Calculated properties

formula	symmetry	method	remark	excess enthalpy over a mechanical mixture of Cmcm CaCo<sub>2</sub>O<sub>4</sub> and Cmcm MgCo<sub>2</sub>O<sub>4</sub> [meV atom⁻¹]
Ca1 Co4 Mg1 O8	#38	PET-OMat-S (machine-learned potential)	doubtful: the cell and its end members may not have kept one structure	21.95